Calculated properties

compound	symmetry	case	method	result
PdBe5	F-43m	-	MACE-MPA-0 (machine-learned potential)	volume 8.9 Å³ per atom
Sr3Zn3BiAs2H3	R3	at 7.5 GPa	hybrid DFT (HSE06)	volume 17.7 Å³ per atom
stannite CZGSe	I-42m	-2% (001) biaxial strain	DFT (r2SCAN)	energy relative to the unstrained structure 4.642 meV per atom; direction-averaged in-plane stress σip (positive for tension) -1.740 GPa
Mo2TaCN2	Cm	-	PET-OMat-S (machine-learned potential)	Voigt–Reuss–Hill shear modulus 216.0 GPa; Young's modulus (Voigt–Reuss–Hill average) 536.7 GPa; Poisson's ratio from the Hill-averaged bulk and shear moduli 0.242; longitudinal wave velocity of the polycrystalline aggregate 7.653 km s⁻¹; S-wave velocity of the polycrystalline material 4.462 km s⁻¹; Debye temperature from elastic constants 672.2 K